Simulation summary

| compound | space group | system | theory | remark | result |
|---|---|---|---|---|---|
| Pca2_1 HfO2 (100) slab in vacuum (6 cation layers) | - | polarization along c, H2O adsorbed on both sides, 2 per side per 25 Å² surface cell | r2SCAN+rVV10 | not checked against measurements; sensitive to the arrangement of H | abs. face-to-face vacuum-level offset 0.01 eV; Δ(E_vac − E_VBM) relative to the bare film (bulk VBM, mean of the two faces) -1.81 eV |
| gaseous CH2F2 | - | name: difluoromethane | ωB97X-D3(BJ) | - | Hirshfeld charge on C 0.11 e; net charge on each H atom from Hirshfeld population analysis 0.06 e; net charge on each F atom from Hirshfeld population analysis -0.11 e |
| tetragonal YAu2Si2 (yttrium gold silicide) | I4/mmm, #139 | geometry optimized at the r²SCAN level | r2SCAN+SOC + Boltzmann transport with a constant mean free path | the same calculation in r2SCAN missed its lab check | Hall carrier concentration nH at 295 K (from the magnitude of the mean RH) 1.66 ×10²² cm⁻³; μH/λ at 295 K (mean free path λ in nm) 2.13 cm2/V·s |
| third transition state in the aqueous cleavage of the Si-Si bond of Si(OSiH3)3-SiH3 (a cluster model of silicon under its native oxide) by F⁻ | - | 3 further explicit waters, etchant at 1 mol/L, associative path; at this point: H transfer | ωB97M-V/SMD//B3LYP-D4 | - | central Si atomic charge (IAO) 2.00 e; IAO-derived partial atomic charge on the Si being displaced 0.06 e |
| (Zn, Si)-codoped w-AlN with Zn on 16.7% and Si on 16.7% of cation sites | - | stress-free, one Al32Zn8Si8N48 SQS, homogeneous ferroelectric reversal along the path through the layered-hexagonal nonpolar reference | DFT-LDA | not checked against measurements | polarization reversal barrier 293.4 meV per formula unit; energy offset of the reversed-polarization state from the starting state, without dopant migration 0.1 meV per formula unit; c-axis spontaneous polarization, half the polarization change on switching 139.8 μC/cm2 |
| rutile tin dioxide | P42/mnm, #136 | nearest-neighbor Al_Sn–V_O pair, q = +1 | r²SCAN | such values missed their lab check | initial-state O 1s BE shift vs. the perfect crystal (avg. of 4 atoms, 2.1 Å from defect center) -0.01 eV; O 1s XPS binding energy shift from the pristine host (initial-state approximation, one atom 3.0 Å away from the defect center) -0.07 eV; O 1s XPS binding energy shift from the pristine host (initial-state approximation, one atom 3.4 Å away from the defect center) 0.51 eV; initial-state O 1s BE shift vs. the perfect crystal (avg. of 2 atoms, 3.5 Å from defect center) 0.63 eV; initial-state O 1s BE shift vs. the perfect crystal (avg. of 2 atoms, 3.6 Å from defect center) 0.60 eV; O 1s XPS binding energy shift from the pristine host (initial-state approximation, one atom 3.7 Å away from the defect center) 1.17 eV |
| ZrO2 + 6.25 at.% Si (cation basis), orthorhombic Pbca, antipolar | - | on a (001) polar-phase template at 0% epitaxial strain, in its own energetically favored orientation, one Zr30Si2O64 quasirandom configuration | r2SCAN+rVV10 | not checked against measurements | minimum pseudocubic lattice parameter 5.049 Å; intermediate axis length of the pseudocubic unit cell 5.059 Å; longest pseudocubic axis 5.306 Å |
| hexagonal hafnium | P63/mmc, #194 | (0001) intrinsic stacking fault with ...ABABCACA... stacking | r²SCAN | not checked against measurements | planar fault energy 346 mJ/m²; unrelaxed fault energy 357 mJ/m² |
| homogeneous gas-phase silylation step PtCl2(CO)2 + SiH4 → Pt(SiH3)Cl(CO)2 + HCl | - | - | transition-state theory with Eckart tunneling on PW6B95-D3(BJ)//ωB97X-D3(BJ) | not checked against measurements | log10(k∞/cm³ molecule⁻¹ s⁻¹) at 100 °C -28.6; log10(k∞/cm³ molecule⁻¹ s⁻¹) at 200 °C -25.3; log10(k∞/cm³ molecule⁻¹ s⁻¹) at 300 °C -23.1; log10(k∞/cm³ molecule⁻¹ s⁻¹) at 400 °C -21.6 |
| alpha-quartz silica | P3221, #154 | Sc_Si, charge state 0, total spin 1/2, approximate point group C1 | DD-PBE0 on HSE06 geometries | HSE06, which gave the structure, may spread the hole too far | summed spin population Σρ(O) 1.02 electrons; summed spin population Σρ(Sc) -0.01 electrons; summed spin population Σρ(Si) -0.01 electrons |
| the gas-phase dissociation triaz⁺ → (CH3)2CHNNNC(CH3)2⁺ + H | - | parent molecule: the neutral radical of the 1,3-diisopropyltriazenido ligand | ωB97M-V//ωB97X-D3(BJ) | not checked against measurements | 0 K dissociation energy 2.71 eV |
| reaction TiCpCl3(g) + 5/2 [AlCl3]2(g) + 15/2 H2(g) → Al3Ti(s) + AlCp(g) + AlCl3(g) + 15 HCl(g) | - | - | optB88-vdW//rev-vdW-DF2 | this method missed its lab check, putting depositions too far uphill | electronic contribution to the reaction energy 20.45 eV; free energy change of the reaction at 200 °C, 1 bar of each gas 16.03 eV; free energy change of the reaction at 300 °C, 1 bar of each gas 15.14 eV; free energy change of the reaction at 400 °C, 1 bar of each gas 14.26 eV |
| Ru_1 on Ag(100) | - | - | r2SCAN+rVV10 | - | closest Ag separation at the energetically most favourable adsorption site 2.66 Å; height above the topmost atom of the clean surface at the most stable adsorption site 1.56 Å; atoms-in-molecules (AIM) charge at the lowest-energy site 0.11 e; magnitude of the Hirshfeld atomic spin population N↑ − N↓ of the adatom at the minimum-energy site 2.54 μ_B |
| reaction Ir(cod)(Cp)* → Ir(cyclo[CCH2CH2CHCHCH2CH2CH])(Cp)* + H* on Ir(111) | - | cod: 1,5-cyclooctadiene | harmonic transition-state theory on RPBE//rev-vdW-DF2 | the reactant is unbound in this method, so this means little | log10 of the forward rate constant in s⁻¹ at 200 °C -2.0; log10 of the forward rate constant in s⁻¹ at 300 °C 0.5; log10 of the forward rate constant in s⁻¹ at 400 °C 2.2 |
| the reaction cyclo[C(CHCH3)CHCHCHCH]* → cyclo[C(CHCH2)CHCHCHCH]* + H* on Ni-terminated δ-Ni2Si(100) (axes b < a < c) | - | - | rev-vdW-DF2 | - | C-H separation at the saddle point for the dissociating bond 1.63 Å; ν‡ (magnitude of the imaginary frequency, fixed slab) 804 cm⁻¹; net adsorbate charge at the transition state from Bader analysis -0.43 e; E_ZPE(TS) − E_ZPE(IS) -0.11 eV |
| cyclic surface species [C(CHCH3)CHCHCHCH] on the Si termination of NiSi2(111) | - | - | optB88-vdW//rev-vdW-DF2 | the same calculation in rev-vdW-DF2 missed its lab check on binding energies | adsorption Gibbs free energy ΔG_ads(T, p) at T = 200 °C and p = 10 Pa, harmonic approximation -0.75 eV; adsorption Gibbs free energy ΔG_ads(T, p) at T = 300 °C and p = 10 Pa, harmonic approximation -0.45 eV; adsorption Gibbs free energy ΔG_ads(T, p) at T = 400 °C and p = 10 Pa, harmonic approximation -0.16 eV |